Calculated properties

Within r2SCAN, fischesserite AuAg3Se2 is found to have a Fröhlich-model mass m* of valence-band holes of 0.88 m_e and a m_e* (Fröhlich model) of 0.17 m_e.

Within r2SCAN, hexagonal yttrium indium oxide (P63cm, no. 185) is found to have a Fröhlich-model mass m* of valence-band holes of 2.9 m_e and a m_e* (Fröhlich model) of 0.40 m_e.

rhombohedral ordered Ga0.5Al0.5P (R3m, no. 160) was studied in r2SCAN, where its Fröhlich-model mass m* of valence-band holes equals 0.61 m_e and its m_e* (Fröhlich model) equals 0.39 m_e.

antifluorite sodium selenide was studied in r2SCAN, where its Fröhlich-model mass m* of valence-band holes equals 2.8 m_e and its m_e* (Fröhlich model) equals 0.26 m_e.

indium phosphide (InP) was studied in r2SCAN, where its Fröhlich-model mass m* of valence-band holes equals 0.46 m_e and its m_e* (Fröhlich model) equals 0.080 m_e.

α-aluminum arsenate was studied in r2SCAN, where its Fröhlich-model mass m* of valence-band holes equals 8.4 m_e and its m_e* (Fröhlich model) equals 0.51 m_e.

Within r2SCAN, orthorhombic Ag2GeS3 (Cmc21, no. 36) is found to have a Fröhlich-model mass m* of valence-band holes of 0.97 m_e and a m_e* (Fröhlich model) of 0.18 m_e.

Within r2SCAN, orthorhombic calcium orthostannate (Ca2SnO4) (Pbam, no. 55) is found to have a Fröhlich-model mass m* of valence-band holes of 3.5 m_e and a m_e* (Fröhlich model) of 0.39 m_e.

Within r2SCAN, rhombohedral WSc6O12 (R-3, no. 148) is found to have a Fröhlich-model mass m* of valence-band holes of 2.0 m_e and a m_e* (Fröhlich model) of 7.5 m_e.

BaSi7P10 (P1) was studied in r2SCAN, where its Fröhlich-model mass m* of valence-band holes equals 1.7 m_e and its m_e* (Fröhlich model) equals 0.43 m_e.

cubic RhSbSe (P213, no. 198) was studied in r2SCAN, where its Fröhlich-model mass m* of valence-band holes equals 0.37 m_e and its m_e* (Fröhlich model) equals 2.6 m_e.

orthorhombic HgP2 (Pna21, no. 33) was studied in r2SCAN, where its Fröhlich-model mass m* of valence-band holes equals 0.67 m_e and its m_e* (Fröhlich model) equals 0.19 m_e.

Within r2SCAN, Cu2HgSiSe4 (Pmn21) is found to have a Fröhlich-model mass m* of valence-band holes of 0.55 m_e and a m_e* (Fröhlich model) of 0.074 m_e.

3R-MoS2 (R3m) was studied in r2SCAN, where its Fröhlich-model mass m* of valence-band holes equals 0.74 m_e and its m_e* (Fröhlich model) equals 0.70 m_e.

Within r2SCAN, scheelite-type yttrium orthovanadate is found to have a Fröhlich-model mass m* of valence-band holes of 3.0 m_e and a m_e* (Fröhlich model) of 3.8 m_e.

trigonal ordered MoSe0.5S1.5 (P3m1, no. 156) was studied in r2SCAN, where its Fröhlich-model mass m* of valence-band holes equals 0.83 m_e and its m_e* (Fröhlich model) equals 0.91 m_e.